Simulation summary

N on C's site with added H near the interface of nitrided SiO2 on the polar faces of 4H-SiC, depth 6.4 Å into 4H-SiC measured from interface 1, the (0001) Si face of 4H-SiC facing nitrided SiO₂ | r²SCAN (remark: one site in one model; its depth differs with its charge; not checked against measurements) | energy gained on binding a free H atom with the Fermi level at the top of the 4H-SiC valence band 0.92 eV
Si on As's site with added H near the interface of Al2O3 on As-terminated In0.5Ga0.5As(001), 3.8 Å into the In0.5Ga0.5As from interface 1, the upper As-terminated (001) face of In0.5Ga0.5As against Al2O3 | HISS (remark: one site in one model; the passivant doesn't stay bonded at the defect; its depth differs with its charge; not checked against measurements) | E_bind of H (isolated-atom reference, positive = stable against loss of the atom), same charge -1 with and without the atom 1.06 eV
N_O-H complex near the a-SiO₂/a-InGaZnO₄ interface, at a depth of 1.1 Å in amorphous InGaZnO₄ from interface 2 | HISS (remark: one site in one model; includes a wider rearrangement of the stack; an unsure charge correction; the passivant doesn't stay bonded at the defect; its depth differs with its charge; not checked against measurements) | E_bind of H (isolated-atom reference, positive = stable against loss of the atom), same charge +5 with and without the atom 3.21 eV
C on Ga's site with added H near the interface of Al2O3 on GaN(0001), 1.3 Å from the Al₂O₃/Ga-face GaN(0001) interface (interface 1), on the GaN side | HISS (remark: one site in one model; the passivant doesn't stay bonded at the defect; not checked against measurements) | E_bind of H (isolated-atom reference, positive = stable against loss of the atom), same charge +1 with and without the atom 2.63 eV